DFT results

## InCrFCl₂ in P4/mmm
CHGNet 0.3.0 (machine-learned potential) results
elastic constant C44: 7.04 GPa
highest zone-centre vibration of the computed cell: 430.4 cm⁻¹
Poisson's ratio (Hill average): 0.375
longitudinal speed of sound in a polycrystal: 3.473 km/s
transverse speed of sound in a polycrystal: 1.553 km/s
elastic Debye temperature: 183.5 K

## SrIr₂B₂ in Fddd
r²SCAN results
energy of formation: -0.7 eV per atom

## Ta₂Cr₃Co in R3̄m
HSE results
density of states within about 0.4 eV of the Fermi level: 0.462 states/eV per atom
spin polarisation near the Fermi level: 25.66 %
largest spin moment on one atom: 1.914 μB

## Ca₄CdSn₂ in R3̄m
WC results
energy of formation: -0.6 eV per atom

## NiPdAl in P4/mbm, 1/1 superlattice
vdW-DF-C09 results
density of states within about 0.4 eV of the Fermi level: 0.551 states/eV per atom

## Y2Ni2Cu2ZnCd in Pc, 2 + 2 superlattice
GGA-PBEsol results
density of states within about 0.4 eV of the Fermi level: 0.584 states/eV per atom

## Y4PdAuPb2 in Pm, 1 + 1 superlattice
r²SCAN results
energy of formation: -0.8 eV per atom

## CuCNS in P63mc
HSE results
hole mass (harmonic mean over directions): 0.757 m_e

## CuAuS₂F₂ in P2/c, 2/2 superlattice
r2SCAN+D3(BJ) results
volume: 16 Å³ per atom

## BaMg₃Ag₂ in P6/mmm
HSE results
calculated band gap: 0.0 eV

## Ag₂BiSb in Pmma, 1/1 superlattice
r²SCAN results
density of states within about 0.4 eV of the Fermi level: 0.409 states/eV per atom

## W₄BC in P2/c, 1/1 superlattice
HSE results
density of states within about 0.4 eV of the Fermi level: 0.343 states/eV per atom

## Sc₆SiGeS₄ in Pmmn, 2/2 superlattice
r²SCAN results
mean distance from Si to its 6 nearest neighbours: 2.647 Å

## AgGa₃AsPSe₂ in Pmm2, 3/3 superlattice
HLE16 results
calculated band gap: 1.0 eV

## ZrTiNb₄Cd₂ in P4̄m2, 1/1 superlattice
HSE results
density of states within about 0.4 eV of the Fermi level: 0.877 states/eV per atom

## NbPd₄ in I4/m
r²SCAN results
lattice constant a: 6.300 Å
lattice constant c: 3.853 Å
density: 11.26 g/cm³
mean distance to the nearest neighbour: 2.757 Å
mean distance from Nb to its 12 nearest neighbours: 2.780 Å